DFT (r2SCAN) predicts that the calcium metagermanate(0 0 1) surface (space group C2/c) (film 10.7 angstroms in thickness) has a CBM depth below vacuum of 2.51 eV.
HISS predicts that the YSc4AlN6(1 0 0) surface (space group C2/m) (film 4.7 angstroms in thickness) has a CBM depth below vacuum of 2.89 eV.
hybrid DFT (HSE06) gives a sheet of MoO2Cl2 (space group Pmc21) (2 layers) a CBM depth below vacuum of 5.71 eV.
DFT (r2SCAN) gives the calcium hafnium sulfide(1 0 0) surface (space group Pnma) (film 13.9 angstroms in thickness) a CBM depth below vacuum of 4.20 eV.
DFT-PBEsol predicts that the (11-20) surface of InGa3PAs3 (space group R3m) (4.0 Å film) has a CBM depth below vacuum of 3.70 eV.
DFT (r2SCAN) predicts that the barium hafnium sulfide(0 0 1) surface (space group Pnma) (film 13.8 angstroms in thickness) has a CBM depth below vacuum of 4.51 eV.
mTASK gives the (001) surface of RhSbS (space group P213) (6.0 Å film) a CBM depth below vacuum of 3.99 eV.
DFT (r2SCAN) gives the In4GaAsSb4(1 0 0) surface (space group I-4m2) (film 6.7 angstroms in thickness) a CBM depth below vacuum of 4.43 eV.
HSEsol predicts that the Cs5CuSb2(10-10) surface (space group R-3m) (film 9.2 angstroms in thickness) (remark: doubtful: the k-mesh, or the interpolation on it, may be too coarse) has a CBM depth below vacuum of 1.39 eV.
rev-vdW-DF2 gives the RbLi2YCl6(11-20) surface (space group R-3) (film 6.5 angstroms in thickness) a CBM depth below vacuum of 2.62 eV.
BLYP gives a freestanding sheet of bismuth(III) telluride a CBM depth below vacuum of 3.87 eV.
PBEsol+D3 predicts that the MgHgS2(0 1 0) surface (space group Pmc21) (film 14.0 angstroms in thickness) has a CBM depth below vacuum of 4.89 eV.
HISS gives the Pb2STe(11-20) surface (space group R3m) (film 6.4 angstroms in thickness) a CBM depth below vacuum of 3.35 eV.
DFT (r2SCAN) predicts that the SrScIn(1 0 0) surface (space group P4/nmm) (film 12.3 angstroms in thickness) has a CBM depth below vacuum of 3.14 eV.
hybrid DFT (HSE06) gives the (100) surface of Rb5Cl4I (space group C2/m) (13.7 Å film) a CBM depth below vacuum of 0.99 eV.
HISS+SOC gives a (010)-oriented film of Rb2AgNbS4 (thickness: approx. 14 Å) a CBM depth below vacuum of 2.83 eV.
vdW-DF3-opt1 gives the La3NPSb(1 1 0) surface (space group P21/m) (film 11.5 angstroms in thickness) a CBM depth below vacuum of 3.24 eV.
r²SCAN+D3(BJ) gives the (100) surface of Mg2Zn3S5 (space group I-4m2) (3.9 Å film) a CBM depth below vacuum of 3.05 eV.
HISS gives the (100) surface of AgZn2AlSe4 (space group I-42m) (8.6 Å film) a CBM depth below vacuum of 4.23 eV.
HSE06+D3 predicts that a freestanding sheet of InSnSe3 (space group P-31m) (2-layer) has a CBM depth below vacuum of 4.79 eV.
hybrid DFT (HSE06) predicts that the GdRuO4(0 0 1) surface (space group P21/c) (film 3.6 angstroms in thickness) (remark: not the ground state) has a CBM depth below vacuum of 4.05 eV.
hybrid DFT (HSE06) gives the Ag2ZrCl6(0001) surface (space group R-3) (film 11.7 angstroms in thickness) a CBM depth below vacuum of 4.05 eV.
DFT-PBEsol predicts that the Fr2PtH2(1 0 0) surface (space group I4/mmm) (film 4.4 angstroms in thickness) has a CBM depth below vacuum of 1.28 eV.
HISS predicts that a freestanding sheet of CoSb2O3Br2 (space group P-1) (2-layer) (remark: not the ground state) has a CBM depth below vacuum of 3.37 eV.